DFT results

1. zinc-blende Si0.5Ge0.5, Ga_{Si}-H_{i} pair, an ordered alloy, in its lowest form at each charge: HSE06 (remark: not checked against measurements) lowest eigenvalue of the elastic dipole tensor in charge state 0 (positive for lattice expansion) 5.8 eV, second-largest principal component of the elastic dipole tensor for charge state 0 (positive if the defect expands the lattice) 6.0 eV, largest eigenvalue of the defect force-dipole tensor at charge 0 (positive when the defect expands the lattice) 8.7 eV
2. amorphous gallium-zinc oxide (1:1 Ga:Zn), O atom (neighbours Ga at 1.89 Å (which has 4 O), Ga at 1.94 Å (4 O), Zn at 2.05 Å (5 O), Ga at 2.26 Å (5 O); 3.7 Å from the defect) at an O vacancy holding one H (charge +1; as H on metal; the missing O was bonded to 2 Ga and 2 Zn; nearest metals Zn at 1.6 Å, Zn at 1.9 Å, Ga at 3.1 Å, Zn at 3.1 Å and Ga at 3.2 Å): HSE06 on r²SCAN geometries (remark: such values missed their lab check; a learned potential made the glass; includes a lasting rearrangement of the glass) C_Q(¹⁷O) -4.05 MHz, ηQ 0.28